[harmonic transition-state theory on RPBE//rev-vdW-DF2] Si2Cl6* → 2 SiCl3* on Si-terminated Mo5Si3(110) (remark: the path may rise further; a lower path, on which other bonds change too, may exist; only an estimate, as no saddle converged; the reactant is unbound in this method, so this means little): log10(k_f/s⁻¹) at 200 °C = -2.3, log10(k_f/s⁻¹) at 300 °C = 0.1, log10(k_f/s⁻¹) at 400 °C = 1.8